Relaxed structures from a DFT study of Sn on In's site at the P core of the 90° Shockley partial in InP (F-43m)

They can include metastable forms and reference structures, such as a clean host or a free molecule. Learned potentials proposed many of the starting structures, and made any amorphous part.

The defect in the dipole's cell (In287P288Sn, charge +1, net moment 2 μB), relaxed in r2SCAN:
576
Lattice="20.4103 -20.5032 0.021 22.9027 20.5032 -0.0398 0 0 16.707" pbc="T T T"
P 25.879 -10.655 0.004
In 21.092 -9.82 0.004
In 28.279 -9.806 0.004
P 21.14 -7.261 0.011
P 28.304 -7.257 0.016
In 8.947 -6.399 0.005
In 23.551 -6.395 0.014
In 30.705 -6.417 0.036
P 30.783 -3.857 0.028
P 8.856 -3.836 0.005
P 16.474 -3.839 0
P 23.702 -3.836 0.016
In 18.924 -2.984 0.012
In 26.116 -2.955 0.017
P 3.58 -0.448 0.016
P 19.337 -0.447 0.019
In 8.177 0.44 0.036
In 21.766 0.434 0.012
P 22.068 2.983 0.008
P 15.01 3.107 -0.001
In 24.494 3.85 0.007
In 17.389 3.914 0.007
P 24.599 6.407 0.001
P 31.886 6.358 0.006
P 17.441 6.453 0.009
In 27.024 7.244 -0.001
In 12.666 7.28 -0.012
In 19.837 7.288 0.003
P 12.649 9.813 0.002
P 19.839 9.836 0.003
P 27.051 9.81 -0.013
In 15.042 10.661 0.04
In 22.237 10.691 -0.013
In 29.468 10.667 -0.008
P 22.18 13.249 -0.026
P 29.436 13.234 -0.029
In 17.386 14.039 -0.011
In 31.883 3.774 0.055
P 14.993 13.207 0.096
In 14.553 0.6 0.211
In 33.184 -3.048 0.254
P 33.966 -0.568 0.761
In 12.047 0.633 1.438
P 36.018 -0.616 1.67
P 12.743 -3.717 1.944
In 12.668 -6.309 2.032
In 25.44 0.426 2.047
In 40.858 0.446 2.018
P 11.441 3.063 2.011
In 35.53 3.725 2.038
In 6.756 3.901 2.03
P 35.517 6.324 2.043
In 9.067 7.306 2.043
P 20.84 16.644 2.038
In 23.225 17.506 2.031
P 22.867 20.057 2.017
P 17.634 -17.507 2.066
In 20.04 -16.649 2.076
P 19.918 -14.095 2.081
P 27.093 -14.063 2.076
In 15.033 -13.266 2.081
In 22.32 -13.236 2.084
P 15.038 -10.684 2.082
P 22.29 -10.681 2.089
P 29.452 -10.665 2.09
In 31.862 -9.872 2.104
In 10.213 -9.783 2.1
In 17.463 -9.825 2.09
In 24.689 -9.814 2.095
P 17.515 -7.256 2.099
P 24.73 -7.26 2.098
P 31.838 -7.337 2.115
P 10.231 -7.192 2.09
In 19.943 -6.405 2.098
In 27.131 -6.402 2.103
P 5.216 -3.837 2.088
P 20.094 -3.844 2.108
P 27.256 -3.845 2.097
In 36.485 -3.128 2.085
In 7.637 -2.966 2.125
In 22.523 -2.968 2.096
In 29.662 -2.998 2.124
In 15.276 -2.942 2.07
P 30.279 -0.484 2.056
P 22.969 -0.431 2.087
In 4.765 0.432 2.104
In 18.248 0.431 2.135
P 33.054 2.853 2.147
P 4.402 2.975 2.062
P 18.498 2.984 2.098
P 25.719 2.98 2.08
In 28.183 3.795 2.084
In 20.9 3.852 2.099
In 13.805 3.973 2.053
P 21.001 6.408 2.093
P 28.249 6.37 2.079
P 13.849 6.495 2.091
In 30.681 7.224 2.103
In 16.258 7.28 2.099
In 23.406 7.271 2.088
P 16.249 9.818 2.112
P 23.432 9.831 2.079
P 30.704 9.809 2.077
In 18.639 10.674 2.093
In 25.845 10.679 2.074
P 18.582 13.223 2.087
P 25.806 13.244 2.059
In 20.968 14.087 2.066
In 28.219 14.101 2.062
In 34.209 -6.477 2.23
P 7.227 -0.415 2.216
P 15.855 -0.443 2.154
P 34.117 -3.931 2.419
Sn 32.729 0.287 2.858
P 12.181 -0.404 3.856
P 39.559 -0.435 4.028
In 37.049 0.419 3.969
P 13.859 -7.188 4.148
In 11.601 -2.912 4.094
P 3.553 -0.463 4.15
In 1.141 0.431 4.13
In 29.018 0.383 4.095
P 14.91 2.983 4.131
P 36.845 2.97 4.109
P 7.919 3.119 4.146
In 39.283 3.831 4.104
In 10.306 3.967 4.103
P 10.265 6.494 4.128
In 34.314 7.227 4.138
P 29.5 13.291 4.143
In 24.571 14.08 4.144
P 24.438 16.638 4.124
In 19.633 17.53 4.111
P 21.235 -17.523 4.164
In 23.624 -16.654 4.169
P 16.276 -14.109 4.163
P 23.508 -14.106 4.174
In 18.694 -13.252 4.167
In 25.897 -13.244 4.174
P 11.421 -10.687 4.179
P 18.674 -10.69 4.172
P 25.854 -10.699 4.182
In 28.248 -9.86 4.181
In 13.832 -9.777 4.162
In 21.087 -9.833 4.176
P 21.135 -7.274 4.18
P 28.244 -7.325 4.195
In 30.654 -6.561 4.209
In 16.31 -6.374 4.185
In 23.543 -6.404 4.181
In 9.02 -6.286 4.181
P 30.592 -4.041 4.23
P 37.698 -3.891 4.178
P 16.426 -3.807 4.198
P 23.683 -3.847 4.178
P 9.049 -3.672 4.182
In 3.935 -3.011 4.167
In 18.897 -2.97 4.19
In 26.094 -2.977 4.173
P 19.343 -0.436 4.25
P 26.559 -0.445 4.17
In 14.64 0.425 4.21
In 21.787 0.429 4.191
P 29.387 2.932 4.195
P 22.085 2.981 4.178
In 17.314 3.838 4.178
In 24.511 3.845 4.166
In 31.877 3.754 4.235
P 31.889 6.339 4.206
P 17.404 6.394 4.19
P 24.615 6.408 4.168
In 12.664 7.307 4.179
In 19.805 7.252 4.18
In 27.04 7.256 4.162
P 12.644 9.835 4.183
P 19.823 9.807 4.178
P 27.076 9.83 4.156
In 15.054 10.627 4.205
In 22.221 10.672 4.167
In 29.497 10.705 4.159
P 15.022 13.158 4.247
P 22.17 13.23 4.153
In 17.386 14.057 4.18
In 8.267 0.613 4.315
In 32.891 -3.125 4.579
In 10.965 0.632 5.801
P 36.087 -0.501 6.122
In 40.821 0.428 6.114
P 17.601 -17.523 6.238
In 20.014 -16.668 6.249
P 15.05 -10.657 6.248
P 5.205 -3.858 6.246
In 7.623 -2.98 6.248
P 30.031 -0.716 6.209
In 4.661 0.433 6.244
P 4.396 2.981 6.237
P 11.432 3.088 6.2
In 35.643 3.843 6.243
In 13.852 3.883 6.243
P 35.559 6.404 6.232
In 9.066 7.288 6.227
In 25.844 10.667 6.243
P 25.801 13.231 6.23
In 20.965 14.092 6.237
In 28.214 14.083 6.226
P 20.828 16.651 6.205
In 23.216 17.512 6.207
P 22.86 20.064 6.165
P 19.898 -14.112 6.26
P 27.088 -14.069 6.272
In 22.301 -13.26 6.264
In 15.071 -13.227 6.253
P 22.263 -10.707 6.269
P 29.446 -10.681 6.269
In 24.66 -9.852 6.269
In 31.85 -9.873 6.295
In 10.213 -9.793 6.267
In 17.476 -9.82 6.26
P 17.524 -7.258 6.259
P 24.671 -7.306 6.278
P 31.838 -7.346 6.31
P 10.227 -7.201 6.267
In 27.07 -6.492 6.287
In 19.949 -6.408 6.268
In 12.664 -6.32 6.257
P 27.077 -3.952 6.294
P 20.096 -3.852 6.267
P 12.732 -3.725 6.261
In 29.459 -3.21 6.342
In 22.525 -2.982 6.27
In 36.502 -3.049 6.26
In 15.241 -2.922 6.304
P 32.145 -1.22 6.29
P 7.063 -0.458 6.291
P 22.948 -0.444 6.274
In 18.097 0.432 6.316
In 25.375 0.44 6.25
P 18.478 2.975 6.267
P 25.693 2.988 6.263
In 20.893 3.837 6.26
In 28.143 3.823 6.256
In 6.757 3.896 6.263
P 13.837 6.427 6.253
P 20.998 6.397 6.264
P 28.235 6.389 6.257
In 30.667 7.236 6.278
In 16.237 7.263 6.279
In 23.406 7.258 6.254
P 16.235 9.807 6.301
P 23.431 9.819 6.251
P 30.699 9.816 6.251
In 18.631 10.657 6.266
P 18.585 13.206 6.259
In 34.248 -6.579 6.378
P 15.615 -0.377 6.414
P 33.212 2.969 6.365
P 34.234 -4.064 6.482
In 33.83 0.542 6.851
P 10.536 -0.471 8.066
In 37.372 0.389 8.139
P 39.77 -0.457 8.25
P 21.227 -17.531 8.335
In 23.616 -16.664 8.347
P 16.277 -14.099 8.346
In 13.836 -9.81 8.344
P 13.885 -7.233 8.326
P 37.689 -3.916 8.347
In 3.961 -3 8.34
In 11.277 -2.953 8.261
P 26.536 -0.446 8.335
In 1.131 0.421 8.314
In 21.751 0.432 8.343
In 29.002 0.388 8.309
P 29.366 2.935 8.334
P 36.873 2.926 8.315
P 7.942 2.991 8.325
In 24.491 3.847 8.35
In 39.283 3.842 8.302
In 10.286 3.939 8.303
P 24.597 6.406 8.349
P 10.257 6.467 8.313
In 27.022 7.245 8.346
In 34.301 7.229 8.327
In 12.664 7.269 8.34
P 12.648 9.799 8.349
P 27.05 9.81 8.337
In 22.236 10.688 8.339
In 29.47 10.66 8.341
P 22.18 13.246 8.326
P 29.436 13.228 8.322
In 17.382 14.041 8.342
In 24.583 14.092 8.318
P 24.456 16.652 8.295
In 19.635 17.49 8.308
P 23.509 -14.112 8.351
In 18.693 -13.247 8.351
In 25.89 -13.22 8.353
P 11.414 -10.685 8.361
P 18.667 -10.685 8.354
P 25.859 -10.679 8.358
In 21.079 -9.832 8.358
In 28.26 -9.845 8.36
P 21.119 -7.273 8.366
P 28.271 -7.306 8.371
In 30.677 -6.501 8.405
In 8.947 -6.402 8.357
In 16.327 -6.403 8.352
In 23.527 -6.411 8.371
P 30.718 -3.977 8.402
P 23.649 -3.853 8.378
P 8.855 -3.838 8.358
P 16.47 -3.844 8.351
In 18.922 -2.99 8.361
In 26.052 -2.977 8.388
In 33.035 -2.881 8.41
P 3.577 -0.45 8.364
P 19.326 -0.451 8.363
In 8.174 0.435 8.39
P 22.065 2.98 8.355
P 15.01 3.105 8.352
In 31.845 3.752 8.428
In 17.39 3.909 8.361
P 31.876 6.339 8.367
P 17.441 6.449 8.367
In 19.837 7.284 8.355
P 19.839 9.833 8.355
In 15.046 10.631 8.402
P 15.007 13.167 8.465
In 14.556 0.597 8.563
P 34.065 -0.526 9.298
In 12.049 0.63 9.789
P 36.107 -0.602 10.135
P 12.743 -3.719 10.297
P 17.632 -17.511 10.416
In 20.037 -16.653 10.427
P 19.914 -14.1 10.434
P 27.089 -14.071 10.431
In 15.024 -13.276 10.435
In 22.315 -13.244 10.438
P 15.031 -10.693 10.437
P 22.28 -10.69 10.443
P 29.45 -10.679 10.445
In 17.456 -9.832 10.444
In 24.678 -9.827 10.448
P 10.23 -7.195 10.443
In 12.667 -6.311 10.385
P 5.216 -3.838 10.441
In 36.452 -3.144 10.434
In 15.277 -2.944 10.423
P 30.06 -0.533 10.405
P 22.89 -0.435 10.449
In 25.325 0.442 10.406
In 40.878 0.444 10.358
P 4.399 2.971 10.415
P 25.694 2.985 10.437
P 11.441 3.059 10.365
In 35.533 3.702 10.406
In 28.157 3.813 10.437
In 6.753 3.894 10.385
In 13.805 3.969 10.407
P 35.507 6.306 10.402
P 21.002 6.404 10.446
P 28.237 6.383 10.434
P 13.848 6.492 10.446
In 9.065 7.294 10.398
In 23.407 7.268 10.44
P 23.432 9.829 10.431
P 30.702 9.809 10.431
In 18.639 10.671 10.446
In 25.844 10.679 10.425
P 18.583 13.219 10.439
P 25.805 13.244 10.411
In 20.969 14.083 10.419
In 28.219 14.1 10.412
P 20.843 16.638 10.394
In 23.227 17.502 10.385
P 22.882 20.053 10.366
In 31.866 -9.9 10.46
In 10.212 -9.786 10.453
P 31.85 -7.376 10.472
P 17.505 -7.264 10.455
P 24.709 -7.276 10.453
In 19.932 -6.413 10.456
In 27.109 -6.429 10.453
P 20.071 -3.852 10.468
P 27.204 -3.875 10.458
In 29.613 -3.077 10.469
In 7.637 -2.967 10.478
In 22.495 -2.977 10.464
P 15.858 -0.446 10.507
In 4.761 0.428 10.456
In 18.252 0.426 10.489
P 18.499 2.98 10.453
In 20.902 3.847 10.451
In 30.673 7.223 10.46
In 16.258 7.275 10.461
P 16.25 9.812 10.482
In 34.2 -6.444 10.554
P 34.058 -3.906 10.601
P 7.224 -0.416 10.57
P 33.018 2.891 10.568
In 32.384 0.401 10.986
P 12.186 -0.404 12.209
In 37.163 0.444 12.316
In 11.602 -2.91 12.447
P 39.628 -0.434 12.392
In 28.844 0.404 12.425
P 21.235 -17.523 12.516
In 23.624 -16.654 12.523
P 16.283 -14.099 12.517
P 23.508 -14.106 12.527
In 18.7 -13.246 12.521
In 25.897 -13.245 12.528
P 11.419 -10.688 12.533
P 18.676 -10.687 12.527
P 25.854 -10.7 12.535
In 28.248 -9.864 12.533
In 13.83 -9.779 12.516
In 21.088 -9.832 12.532
P 21.133 -7.274 12.537
P 28.243 -7.33 12.543
P 13.856 -7.189 12.503
In 16.307 -6.376 12.541
In 23.54 -6.407 12.54
In 9.021 -6.283 12.533
P 30.64 -4.077 12.548
P 23.673 -3.852 12.543
P 37.685 -3.903 12.522
P 9.05 -3.67 12.535
In 3.936 -3.012 12.521
In 26.08 -2.988 12.541
P 3.557 -0.463 12.506
P 26.441 -0.443 12.517
In 1.146 0.431 12.484
P 29.354 2.935 12.542
P 14.912 2.983 12.486
P 22.079 2.982 12.538
P 36.867 2.982 12.473
P 7.919 3.118 12.501
In 17.317 3.836 12.534
In 39.299 3.844 12.46
In 24.502 3.85 12.528
In 10.307 3.967 12.458
P 17.407 6.392 12.549
P 24.611 6.413 12.525
P 10.266 6.493 12.485
In 34.308 7.225 12.495
In 12.667 7.304 12.537
In 19.807 7.25 12.534
In 27.034 7.264 12.521
P 12.646 9.833 12.546
P 19.825 9.805 12.532
P 27.074 9.836 12.511
In 22.223 10.67 12.521
In 29.495 10.711 12.51
P 22.171 13.228 12.508
P 29.499 13.296 12.496
In 17.386 14.051 12.531
In 24.572 14.079 12.498
P 24.439 16.637 12.48
In 19.624 17.52 12.461
In 30.657 -6.593 12.554
P 16.42 -3.809 12.556
In 18.889 -2.972 12.554
P 19.331 -0.438 12.615
In 14.646 0.424 12.564
In 21.768 0.434 12.572
In 31.844 3.777 12.647
P 31.875 6.356 12.574
In 15.046 10.656 12.56
P 15.005 13.194 12.591
In 8.268 0.612 12.668
In 32.943 -3.133 12.774
P 32.258 -0.652 13.454
In 10.969 0.634 14.153
P 30.203 -0.63 14.335
P 36.177 -0.489 14.436
In 40.853 0.436 14.482
P 22.881 20.065 14.529
P 17.614 -17.516 14.593
In 20.025 -16.659 14.604
P 19.909 -14.102 14.613
P 27.092 -14.062 14.626
In 15.075 -13.221 14.606
In 22.313 -13.246 14.618
P 15.053 -10.652 14.602
P 22.28 -10.691 14.623
P 29.452 -10.668 14.624
In 10.213 -9.787 14.62
In 17.479 -9.815 14.615
In 24.678 -9.827 14.622
P 17.527 -7.254 14.615
P 24.708 -7.276 14.63
P 10.227 -7.195 14.621
In 19.953 -6.404 14.626
In 27.11 -6.441 14.633
In 12.664 -6.317 14.611
P 5.207 -3.856 14.601
P 27.191 -3.891 14.636
P 20.1 -3.848 14.628
P 12.731 -3.722 14.615
In 29.591 -3.12 14.613
In 7.624 -2.977 14.602
In 22.529 -2.977 14.637
In 36.507 -3.041 14.601
P 7.065 -0.456 14.646
P 22.952 -0.44 14.649
In 4.663 0.436 14.6
In 25.38 0.447 14.648
P 4.398 2.984 14.592
P 18.479 2.975 14.625
P 25.688 2.994 14.625
P 11.434 3.089 14.554
In 20.892 3.84 14.621
In 28.135 3.831 14.611
In 6.759 3.901 14.617
In 13.854 3.885 14.597
In 35.653 3.851 14.597
P 13.839 6.43 14.611
P 20.999 6.399 14.621
P 28.233 6.397 14.614
P 35.562 6.411 14.586
In 9.07 7.299 14.582
In 16.235 7.276 14.631
In 23.406 7.26 14.613
In 30.66 7.26 14.64
P 23.433 9.821 14.608
P 30.696 9.835 14.606
In 18.633 10.656 14.619
In 25.845 10.669 14.6
P 18.585 13.204 14.612
P 25.802 13.233 14.586
In 20.965 14.091 14.591
In 28.214 14.085 14.58
P 20.825 16.65 14.558
In 23.214 17.511 14.562
In 31.857 -9.858 14.655
P 31.848 -7.327 14.667
In 34.239 -6.504 14.715
In 15.239 -2.92 14.661
In 18.096 0.434 14.682
P 33.233 2.953 14.719
P 16.231 9.823 14.651
P 34.186 -3.965 14.806
P 15.615 -0.376 14.772
In 33.886 0.479 15.065
P 10.539 -0.469 16.42
In 37.388 0.418 16.477
In 11.277 -2.951 16.615
P 39.772 -0.45 16.606
In 29.213 0.403 16.625
P 24.456 16.654 16.65
P 21.234 -17.524 16.693
In 23.623 -16.654 16.702
P 16.288 -14.087 16.698
P 23.52 -14.099 16.705
In 18.704 -13.236 16.703
In 25.9 -13.2 16.705
P 11.418 -10.671 16.713
P 18.678 -10.674 16.707
In 13.84 -9.802 16.697
P 13.888 -7.226 16.68
In 16.331 -6.398 16.706
P 37.681 -3.919 16.692
In 3.962 -2.998 16.695
P 26.687 -0.435 16.66
In 1.136 0.426 16.68
P 36.891 2.947 16.667
P 7.944 2.996 16.679
P 29.406 2.959 16.671
In 10.289 3.946 16.656
In 39.3 3.856 16.654
P 10.26 6.475 16.667
In 34.307 7.246 16.678
In 24.584 14.094 16.674
In 19.63 17.494 16.658
